Calculated properties

According to r²SCAN on r²SCAN+rVV10 geometries, one Kr atom in Al3O3N in the amorphous state (lowest-energy site in one cell, centered 1.05 Å from the nearest atom of the pristine glass, shortest contact Kr–Al 2.58 Å) (remark: not checked against measurements; a learned potential made the glass; bonds of the glass change) has a ΔE_sol (free gas → dissolved state, negative if exothermic) of 2.43 eV.
According to r2SCAN, S(i) in Pt in Fm-3m (energetically preferred site, S with 4 neighboring Pt, referenced to S2 gas) (remark: not checked against measurements; run without spin, though r2SCAN would give the crystal moments; the small cell strains the interstitial, raising its energy) has a heat of solution without zero-point correction of 1.83 eV and a heat of solution with zero-point correction of 1.90 eV.
At the optB86b-vdW on r²SCAN geometries level, Ir(i) in ruthenium silicide RuSi in Pm-3m (remark: not checked against measurements; it pushes an atom of Ru off its site) shows a dissolution energy of Ir, referenced to bulk Ir of 7.10 eV.
At the HSE06 on r²SCAN geometries level, an added Ag atom in a-La2Si2O7 (charge q = +2, EF − E_VBM = Eg/2, mean of the per-cell minimum-energy sites) (remark: not checked against measurements; a learned potential made the glass; the glass settled further in some cells) shows an E_sol (ref. free Ag atom) of 0.74 eV.
At the RPBE on r²SCAN geometries level, La(Ti) in titanium boride TiB2 in P6/mmm (chemical potentials bounded by the elemental phases or spontaneous vacancy formation, competing compounds not considered) (remark: not checked against measurements; may not be converged with the cell's size) shows a heat of solution of bulk lanthanum at the Ti-rich limit of 6.88 eV and a heat of solution of bulk lanthanum at the B-rich limit of 3.77 eV.
At the r2SCAN level, one C atom captured by the Pd monovacancy in palladium silicide Pd2Si in P-62m (lowest-energy V_Pd site, C coordination: 2 Si + 2 Pd, incl. E_f(V_Pd), μ_C from CH4 with H2 released, μ_Pd from pure Pd) (remark: not checked against measurements) shows a heat of solution without zero-point correction of 5.17 eV and a heat of solution with zero-point correction of 4.59 eV.
According to PBEsol on r²SCAN geometries, Co(Mo) in molybdenum silicide Mo3Si in Pm-3n (remark: not checked against measurements) has a Co impurity formation energy, referenced to bulk Co and bulk Mo of 1.11 eV.
At the PBEsol on r²SCAN geometries level, an added Ir atom in a-ZrO2 (charge q = -1, EF − E_VBM = Eg/2, mean of the per-cell minimum-energy sites) (remark: not checked against measurements; a learned potential made the glass) shows an E_sol (ref. bulk Ir) of 3.72 eV and an E_sol (ref. free Ir atom) of -4.66 eV.